DFT results

rock-salt silicon carbide [Fm$\bar{3}$m] was studied in DFT-r2SCAN (remark: doubtful: it includes the strain energy of another functional's geometry), where its ΔE (vs. P3m1 phase) equals 834.3 meV/atom.